| Formula | Symmetry | Functional | Mass density [g/cc] | Formation energy with respect to competing phases [meV/atom] | Cohesive energy Ec [eV per atom] | Density of states at the Fermi energy [per eV per atom] |
|---|---|---|---|---|---|---|
| Li3Au2In3 | #160 | r2SCAN meta-GGA | 8.75 | 14 | 2.80 | 0.22 |
| Rh3Bi2S2 | #12 | r2SCAN meta-GGA | 9.34 | 10 | 4.23 | 0.30 |